DFT (PBEsol) gives tetragonal Ir5Ni (P4/mmm) (remark: without LO-TO splitting) a highest phonon wavenumber at q = 0 (without LO–TO splitting) of 254 cm^-1.
hybrid DFT (HSE06) predicts that tetragonal Ti3Ru2Ga (P4/mmm) (remark: without LO-TO splitting) has a highest phonon wavenumber at q = 0 (without LO–TO splitting) of 341 cm^-1.
DFT (PBEsol) predicts that tetragonal YInSc2Te2 (P4mm) (remark: without LO-TO splitting) has a highest phonon wavenumber at q = 0 (without LO–TO splitting) of 264 cm^-1.
hybrid DFT (HSE06) gives rhombohedral Ti2GaC (R3m) (remark: without LO-TO splitting) a highest phonon wavenumber at q = 0 (without LO–TO splitting) of 674 cm^-1.
DFT (PBEsol) predicts that rhombohedral ordered Mg0.4Zn0.6S0.6Te0.4 (R3m) (remark: without LO-TO splitting) has a highest phonon wavenumber at q = 0 (without LO–TO splitting) of 384 cm^-1.
PET-OMat-S (machine-learned potential) predicts that triclinic CoSnCl5F (P1) (remark: without LO-TO splitting) has a highest phonon wavenumber at q = 0 (without LO–TO splitting) of 372 cm^-1.
optPBE-vdW gives tetragonal TiNi2P2 (I4/mmm) (remark: without LO-TO splitting) a highest phonon wavenumber at q = 0 (without LO–TO splitting) of 504 cm^-1.
DFT (PBEsol) gives K2GeBr4 (C2/m) (+1% biaxial strain in the (001) plane, other dimensions held) (remark: without LO-TO splitting) a highest phonon wavenumber at q = 0 (without LO–TO splitting) of 151 cm^-1.